amorphous InGaZnO4 (cooled at 3 K/ps), Zn atom (bonded to 4 O; 3.10 Å from the defect) at interstitial H (charge +1; as a hydroxyl; nearest metals Zn at 2.5 Å, In at 2.6 Å, Ga at 2.9 Å, Zn at 2.9 Å and Zn at 3.1 Å) / r²SCAN (remark: not checked against measurements; a learned potential made the glass; includes a lasting rearrangement of the glass; without the cell's charged background, about 0.2 eV higher per unit of positive charge; with the core hole its sign may differ) / initial-state Zn 1s binding-energy shift (relative to its element's mean in the defect-free film) 0.03 eV / initial-state Zn 1s binding-energy shift (relative to the same atom without the defect) 0.12 eV